DFT results

At the optB88-vdW//r2SCAN+rVV10 level, MoCl5 adsorbed on a full inhibitor layer of 1,2-ethanedithiol (bound by ethanedithiol → C2H5S2* + ½ H2; 3.4 per nm²) on bare TiN(100) (1.78 nm² cell) (remark: not checked against measurements; it binds more strongly between the inhibitors; its electronic state is in doubt; the adsorbed precursor is ionized, so this holds only at about one per cell; the reference layer relaxed to a lower form) shows an E_ads of the molecule (negative = bound) of -1.74 eV.

According to optB88-vdW//r2SCAN+rVV10, tetrakis(dimethylamido)hafnium adsorbed on a full inhibitor layer of 1-hexyne (bound by BuCCH + OH* → C6H9* + H2O; 5.0 per nm²) on amorphous HfO2 with 6.7 OH/nm² (1.19 nm² periodic slab model) (remark: not checked against measurements; one patch of a glass that a learned potential made) has an E_ads of the molecule (negative = bound) of -1.07 eV.

According to rev-vdW-DF2//r2SCAN+rVV10, bis(cyclopentadienyl)ruthenium adsorbed on dehydrated surface of amorphous SiO2 bearing strained, exposed Si centers and 1.4 free OH groups per square nanometer (1.45 nm² periodic slab model) (remark: not checked against measurements; one patch of a glass that a learned potential made; the slab has a lower form) has an E_ads of the molecule (negative = bound) of -0.73 eV.

At the optB88-vdW//r2SCAN+rVV10 level, TaCl5 adsorbed on a full inhibitor layer of butanethiol (bound by BuSH → C4H9S* + ½ H2; 6.1 per nm²) on clean (110) facet of W (1.48 nm² periodic slab model) (remark: not checked against measurements) shows an E_ads of the molecule (negative = bound) of -0.79 eV.